Computed values

Formula, System, Functional, Remark, Energy of the transition state relative to the gas-phase reactant [eV]
reaction SiH3CH3* → CH3* + SiH3* on Si-terminated CoSi2(111) precovered with 3.4 acac per nm², "1.49 nm² cell, acac: acetylacetonate", optB88-vdW//rev-vdW-DF2, "the same calculation in rev-vdW-DF2 missed its lab check on clean surfaces' barriers; the layer has a lower arrangement that the search missed; the surface itself rearranges; the layer rearranges into a higher form than its reference, and a lower one may exist; the barrier may be too low, as DFT didn't follow the whole path", 1.95